Calculations on 2H-CuScO2 (-2% isotropic strain within the (0001) plane) with rigid-ion Morse (force field) yield an elastic strain energy of 8.997 meV/atom and a ⟨σ∥⟩ (tension positive) of -5.880 GPa. With rigid-ion Morse (force field), we obtain for GeSi3O8 (Pmmm) (+0.8% biaxial strain in the (001) plane) a volume per atom of 8.7 Å³/atom. With PET-OMat-S (machine-learned potential), we obtain for Fe7NiB4 (Amm2, orthorhombic) (P = 5 GPa) a volume per atom of 8.8 Å³/atom. With PET-OMat-S (machine-learned potential), we obtain for SnPb2Si3Ge6 (P31m, trigonal) (-1.6% isotropic strain within the (0001) plane) a volume per atom of 26.2 Å³/atom. With rigid-ion Morse (force field), we obtain for SrCaSn2O6 (Pmma, orthorhombic) (ordered Pmma structure with 67% unlike-atom pairs) a highest phonon frequency at q = 0 for the cell used in the calculation of 852.0 cm^-1 and an energy relative to the ordered Imm2 structure of 2.566 meV/atom. Calculations on NaAgSc2S4 (C2/m, monoclinic) (P = 1 GPa) with PBEsol yield a directionally averaged hole effective mass (harmonic mean) of 0.489 mₑ. Calculations on an atomically thin sheet of HfSeTe (biaxially strained in plane by +4.8%) with PET-OMAD-S (machine-learned potential) yield a min. optical phonon freq. at Γ (imag. as negative) of 83.61 cm^-1. Calculations on ordered MoS1.5Se0.5 (Imm2, orthorhombic) (+1.5% isotropic strain within the (001) plane) with PBE+D3(BJ) yield a largest S–ligand distance in the first coordination shell of 2.416 Å and an εzz (z normal to the (001) plane) of -0.424 %. Calculations on AgMo3 (P4/mmm, tetragonal) with PW91 yield a density of states N(E) averaged over approximately EF ± 0.2 eV of 0.929 states/eV per atom. Calculations on LiTi2O4 spinel (-1.5% isotropic strain within the (001) plane) with GFN1-xTB (tight binding) yield a density of states N(E) averaged over approximately EF ± 0.4 eV of 0.493 states/eV per atom, an elastic strain energy of 1.997 meV/atom and a ⟨σ∥⟩ (tension positive) of -2.885 GPa. With PBEsol+SOC, we obtain for Pt2Si (I4/mmm) (+1% biaxial strain in the (001) plane) a density of states N(E) averaged over approximately EF ± 0.2 eV of 0.309 states/eV per atom and a ⟨vF⟩ of 8.057 10⁵ m/s. Calculations on ordered WGe0.5Si1.5 (Cmmm, orthorhombic) with PBE (remark: doubtful: it includes the strain energy of another functional's geometry) yield a ΔHf of -0.20 eV atom⁻¹.